Simulation summary

Task: estimate the DFT (PBEsol) result for BaCaF2 (space group No. 166) (+0.8% uniaxial strain parallel to [11-20]).
Answer: strain energy 0.228 meV per atom and σ_uniaxial (tensile > 0) 0.350 GPa

Q: What does PET-OMat-S (machine-learned potential) give for Pd5Sn (space group C2/m) (-1.5% biaxial strain in the (010) plane)?
A: The strain energy is 3.648 meV per atom and the mean biaxial stress (tension positive) is -2.570 GPa.

Task: estimate the r2SCAN meta-GGA result for CsLaTe2 (space group No. 160) (ε = +2.4% along [11-20], all other strain components zero).
Answer: strain energy 3.298 meV per atom and σ_uniaxial (tensile > 0) 0.983 GPa

Task: estimate the rigid-ion Morse (force field) result for BaMg2O3 (space group No. 71) (ε_biax = +1.6% in the (100) plane).
Answer: strain energy 2.579 meV per atom and mean biaxial stress (tension positive) 1.979 GPa